the dissociation of gaseous Si(SH)$_4$ into Si(SH)$_3$ and SH was studied in CCSD(T)//ωB97X-D3(BJ) (remark: not checked against measurements), where its bond dissociation energy at 0 K equals 3.70 eV.
the gas-phase dissociation Nb(O)Me3 → Nb(O)Me2 + CH3 was studied in B2GP-PLYP-D3(BJ)//ωB97X-D3(BJ) (remark: not checked against measurements), where its bond dissociation energy at 0 K equals 3.09 eV.
NbH$_5$ → NbH$_4$ + H (gas phase) was studied in PBE0-D3(BJ)//ωB97X-D3(BJ) (remark: not checked against measurements), where its bond dissociation energy at 0 K equals 2.27 eV.
Within CCSD(T)//ωB97X-D3(BJ), the gas-phase dissociation WO2Me → W(O)Me + O (remark: not checked against measurements; some of this molecule's thresholds have a large triples correction) is found to have a bond dissociation energy at 0 K of 7.46 eV.
the gas-phase dissociation 1-C4H8 → CH3CHCHCH2 + H (parent molecule: 1-butene) was studied in ωB97M-V//ωB97X-D3(BJ) (remark: not checked against measurements), where its bond dissociation energy at 0 K equals 3.54 eV.
Within r2SCAN-D4//ωB97X-D3(BJ), C$_3$F$_6$ → CF$_2$CFCF$_2$ + F (gas phase) (parent molecule: hexafluoropropene) (remark: not checked against measurements) is found to have a bond dissociation energy at 0 K of 4.81 eV.
Within CCSD(T)//ωB97X-D3(BJ), the gas-phase dissociation SnMe2Br → SnMe2 + Br (remark: not checked against measurements) is found to have a bond dissociation energy at 0 K of 2.38 eV.
Within r2SCAN-D4//ωB97X-D3(BJ), CoCl(CO)$_2$ → Co(CO)$_2$ + Cl (gas phase) (remark: not checked against measurements; the double hybrid and the other functionals disagree) is found to have a bond dissociation energy at 0 K of 3.90 eV.
Within PBE0-D3(BJ)//ωB97X-D3(BJ), the gas-phase dissociation SnMe2(NMe2) → SnMe2 + NMe2 (remark: not checked against measurements) is found to have a bond dissociation energy at 0 K of 1.56 eV.
Within PBE0-D3(BJ)//ωB97X-D3(BJ), the dissociation of gaseous TiF(OH)$_2$ into TiF(OH) and OH (remark: not checked against measurements) is found to have a bond dissociation energy at 0 K of 5.01 eV.
Within B2GP-PLYP-D3(BJ)//ωB97X-D3(BJ), RhHCl → RhCl + H (gas phase) (remark: not checked against measurements) is found to have a bond dissociation energy at 0 K of 2.45 eV.
the dissociation of gaseous WF(OH) into WF and OH was studied in PBE0-D3(BJ)//ωB97X-D3(BJ) (remark: not checked against measurements; a ground state's spin is unsure), where its bond dissociation energy at 0 K equals 5.05 eV.